Computed values

Crystal & Symmetry & Case & Method & Remark & Metastable (0/-) CTL above the VBM [eV] \\
\hline
monoclinic HfO2 & P21/c & Ba on Hf's site & PBE0 & the host may rearrange around Ba_Hf(0) & 2.01 \\